CrNaSe2 in P-3m1, neutral Na monovacancy (VNa), 36 atoms per supercell, pure elements as reference
functional: r²SCAN+rVV10
E_form: 2.50 eV

Nb in Fd-3m
functional: r2SCAN meta-GGA
DOS within ~0.4 eV of EF: 1.006 states/eV per atom

OSbSe, ultrathin sheet
functional: HSEsol
CBM depth below vacuum: 3.28 eV

Co2CuRu3 in Amm2
functional: DFT (PBEsol)
volume per atom: 12.1 Å³/atom

Nb9Ta7 in Pm-3m, neutral Ta monovacancy (VTa) (site 3 of 3), supercell size: 32 atoms
functional: r2SCAN meta-GGA
DOS within ~0.4 eV of EF: 1.154 states/eV per atom

SiZr2 in I4/mcm, Re dopant on a Si site (ReSi), with 25% rhenium
functional: HSEsol
DOS within ~0.4 eV of EF: 0.590 states/eV per atom

FeLa2O6Pd (11-20) in R-3, 8.5 Å thin film
functional: DFT (PBEsol)
remark: not the ground state
E_surf: 0.70 J m⁻²

Be17Zr2 in R-3m, neutral Be monovacancy (VBe) (10-fold site), supercell size: 38 atoms
functional: r2SCAN meta-GGA
DOS within ~0.4 eV of EF: 0.175 states/eV per atom

In2MnO6Sn in R3, neutral H at an interstitial site (H_i), supercell size: 40 atoms
functional: DFT (PBEsol)
largest atomic shift in the host crystal: 0.218 Å

HfS4Sn in Pmc21, ultrathin sheet, 2-layer stack
functional: HSE06+D3
ionization potential (IP): 7.25 eV

BaLaNO (11-20) in R3m, 5.7 Å thin film
functional: r2SCAN meta-GGA
CBM depth below vacuum: 1.19 eV

Cd3Se4Te4Zn5 in Cm, Au dopant on a Cd site (AuCd) (site 1 of 3), 1 out of 9
functional: r2SCAN meta-GGA
lattice constant a: 7.368 Å
lattice parameter b: 4.255 Å
lattice parameter c: 28.39 Å
doped-site bond distance d_avg, averaged over the 4 nearest neighbours: 2.658 Å
change in average atomic volume: -0.720 %

zinc-blende AlP in F-43m, Pd dopant on an Al site (PdAl), 1 out of 27
functional: DFT (PBEsol)
remark: doubtful
total magnetic moment per cell: 0.242 Bohr magnetons
maximum site-projected spin moment: 0.051 Bohr magnetons

LaScAgGa in F-43m, (110) surface, 10.1 Å film
functional: HISS
remark: doubtful: it includes the strain energy of another functional's geometry
E_surf: 1.06 J m⁻²

Hf2S3Se in Pm
functional: HSE06+D3
theoretical VBM–CBM gap: 1.58 eV

m-HfO2, Mg dopant on a Hf site (MgHf), with 25% magnesium
functional: rev-vdW-DF2
total magnetic moment per cell: 1.999 Bohr magnetons
maximum site-projected spin moment: 0.523 Bohr magnetons